First-principles data

Al2SrS4 in R-3m
functional: ensemble Monte Carlo (on r²SCAN's valleys corrected by HSE06)
fall of the electrons' velocity between the field of its maximum and twice that field: 32 %
maximum drift velocity of electrons: 1.507 10⁷ cm/s
field at which electrons reach 90% of their maximum velocity: 110 kV/cm
electron mobility along the field by Monte Carlo: 180 cm²/(V s)
field at the electrons' peak velocity: 150 kV/cm
mean energy of electrons at 100 kV/cm: 0.081 eV

GaZn2AgS4 in I-42m
functional: ensemble Monte Carlo (on r²SCAN's valleys corrected by HSE06)
fall of the electrons' velocity between the field of its maximum and twice that field: 33 %
maximum drift velocity of electrons: 1.84 10⁷ cm/s
mean velocity of electrons over their first 50 nm at 100 kV/cm: 2.23 10⁷ cm/s
drift velocity of electrons at 100 kV/cm: 1.55 10⁷ cm/s

rutile GeO2 in P42/mnm
functional: ensemble Monte Carlo (on r²SCAN's valleys corrected by HSE06)
fall of the electrons' velocity between the field of its maximum and twice that field: 30 %
maximum drift velocity of electrons: 2.83 10⁷ cm/s
field at which electrons reach 90% of their maximum velocity: 350 kV/cm
electron mobility along the field by Monte Carlo: 480 cm²/(V s)
field at the electrons' peak velocity: 510 kV/cm
mean energy of electrons at 300 kV/cm: 0.145 eV

chalcopyrite CdGeP2 in I-42d
functional: ensemble Monte Carlo (on r²SCAN's valleys corrected by HSE06)
fall of the electrons' velocity between the field of its maximum and twice that field: 31 %
maximum drift velocity of electrons: 1.67 10⁷ cm/s
field at which electrons reach 90% of their maximum velocity: 5.8 kV/cm
electron mobility along the field by Monte Carlo: 3900 cm²/(V s)
field at the electrons' peak velocity: 8.2 kV/cm
mean energy of electrons at 100 kV/cm: 0.404 eV

In2Ag2SeS3 in C2
functional: ensemble Monte Carlo (on r²SCAN's valleys corrected by HSE06)
fall of the electrons' velocity between the field of its maximum and twice that field: 32 %
maximum drift velocity of electrons: 2.03 10⁷ cm/s
field at which electrons reach 90% of their maximum velocity: 23 kV/cm
electron mobility along the field by Monte Carlo: 1100 cm²/(V s)
field at the electrons' peak velocity: 31 kV/cm
mean energy of electrons at 100 kV/cm: 1.139 eV

GaSr3N3 in P63/m
functional: ensemble Monte Carlo (on r²SCAN's valleys corrected by HSE06)
fall of the electrons' velocity between the field of its maximum and twice that field: 38 %
maximum drift velocity of electrons: 2.21 10⁷ cm/s
field at which electrons reach 90% of their maximum velocity: 110 kV/cm
electron mobility along the field by Monte Carlo: 400 cm²/(V s)
field at the electrons' peak velocity: 150 kV/cm
mean energy of electrons at 300 kV/cm: 0.849 eV

InSiTe in R-3m
functional: ensemble Monte Carlo (on r²SCAN's valleys corrected by HSE06)
fall of the electrons' velocity between the field of its maximum and twice that field: 13 %
maximum drift velocity of electrons: 0.77 10⁷ cm/s
field at which electrons reach 90% of their maximum velocity: 21 kV/cm
electron mobility along the field by Monte Carlo: 500 cm²/(V s)
mean energy of electrons at 20 kV/cm: 0.070 eV
mean velocity of electrons over their first 50 nm at 20 kV/cm: 0.66 10⁷ cm/s

ZnCu2SiTeSe3 in Cm
functional: ensemble Monte Carlo (on r²SCAN's valleys corrected by HSE06)
fall of the electrons' velocity between the field of its maximum and twice that field: 14 %
maximum drift velocity of electrons: 1.26 10⁷ cm/s
field at which electrons reach 90% of their maximum velocity: 13 kV/cm
electron mobility along the field by Monte Carlo: 1400 cm²/(V s)
mean energy of electrons at 100 kV/cm: 0.510 eV
mean velocity of electrons over their first 50 nm at 100 kV/cm: 2.55 10⁷ cm/s